Calculated properties

Zr-Au-In compound ZrAuIn2 (P4/mmm) by optB88-vdW => mean atomic volume 21.0 Å3/atom
thallium indium bismuth sulfide (TlInBi2S4) (R-3m), 1 + 1 superlattice by r²SCANh => mean atomic volume 26.8 Å3/atom